Simulation summary

According to PET-MAD-S 1.6 (machine-learned potential), lutetium indium fluoride (LuInF₄) (C2/c, No. 15) has a lowest optical phonon frequency at Γ (imaginary shown as negative) of 28.30 1/cm. According to GGA-PBEsol, intermetallic V₂Rh₃ (Immm, No. 71) (external pressure of 4 GPa) has a lowest optical phonon frequency at Γ (imaginary shown as negative) of 96.70 1/cm. According to PET-OMAD-S (machine-learned potential), GaAlS₂Se (Cm, No. 8) has a lowest optical phonon frequency at Γ (imaginary shown as negative) of 73.01 1/cm. At the r2SCAN meta-GGA level, mercury cadmium sulfide (HgCd₃S₄) (R3m, No. 160) (at the lattice parameters of HgZn₃S₄) shows a lowest optical phonon frequency at Γ (imaginary shown as negative) of -38.74 1/cm.